DFT results

We ran r²SCAN molecular dynamics on a lattice O atom given an initial recoil energy in MgO in Fm-3m, #225 (6-fold coordinated by Mg, 184 atoms in the cell, 0 K, knock-on direction ≈3° from [211] and 33° from an outward bond vector, Mg atom 1.8 Å ahead and 1.1 Å off that line) (remark: the pseudopotentials are a few % off in the closest collision) and found that its largest single-atom E_kin excluding the struck atom, following a recoil of 67.5 eV is 27.4 eV and its largest single-atom E_kin excluding the struck atom, following a recoil of 74 eV is 27.9 eV.
When a recoiling C atom in SiC in F-43m (bonded to 4 Si, 184-atom cell at 0 K, kicked about 3° off [100], 52° from pointing at a bonded neighbour, on a line that passes 0.2 Å from the C atom 4.3 Å ahead) is calculated with r²SCAN molecular dynamics, the largest single-atom E_kin excluding the struck atom, following a recoil of 11.9 eV is 1.2 eV, the largest single-atom E_kin excluding the struck atom, following a recoil of 14.3 eV is 2.2 eV, the largest single-atom E_kin excluding the struck atom, following a recoil of 17.2 eV is 2.3 eV, the largest single-atom E_kin excluding the struck atom, following a recoil of 18.8 eV is 1.1 eV and the largest single-atom E_kin excluding the struck atom, following a recoil of 20.6 eV is 1.0 eV.
When a lattice Si atom given an initial recoil energy in ordered Si0.5Ge0.5 in F-43m, #216 (144-atom cell, T = 0 K, struck atom bound to 4 Ge atoms, initial momentum tilted about 3° from [110] and 38° from the direction of a bonding partner, Si atom 3.9 Å forward along the recoil axis at a lateral offset of 0.2 Å) is calculated with r²SCAN molecular dynamics, the largest single-atom E_kin excluding the struck atom, following a recoil of 6.91 eV is 1.6 eV, the largest single-atom E_kin excluding the struck atom, following a recoil of 8.29 eV is 1.6 eV, the largest single-atom E_kin excluding the struck atom, following a recoil of 9.95 eV is 1.8 eV, the largest single-atom E_kin excluding the struck atom, following a recoil of 11.9 eV is 2.5 eV, the largest single-atom E_kin excluding the struck atom, following a recoil of 14.3 eV is 1.9 eV and the largest single-atom E_kin excluding the struck atom, following a recoil of 17.2 eV is 2.2 eV.
When a lattice O atom given an initial recoil energy in Al2O3 (corundum structure, PKA coordinated by 4 Al, 190-atom supercell, T = 0 K, recoil toward a neighbor about 3° off that bond axis, 3° from the direction to a bonded neighbor, 120° from the c axis, impact parameter 0.1 Å with the Al atom 1.9 Å ahead) is calculated with r²SCAN molecular dynamics, the largest single-atom E_kin excluding the struck atom, following a recoil of 42.8 eV is 29.4 eV.